Computed values

monoclinic CsPrP4O12 (P21, no. 4) by DFT-r2SCAN → elastic stiffness C11 95.5 GPa, elastic stiffness C12 33.5 GPa, elastic stiffness C13 26.4 GPa, elastic stiffness C22 87.4 GPa, elastic stiffness C23 32.2 GPa, elastic stiffness C33 75.9 GPa
orthorhombic Cs4Au3Tl (Pmm2, no. 25) by DFT-r2SCAN → volume-normalized absorption cross section of a small nanosphere in water (400–700 nm) 14 μm²/μm³, volume-normalized absorption cross section of a small nanosphere in water (700–1350 nm) 10 μm²/μm³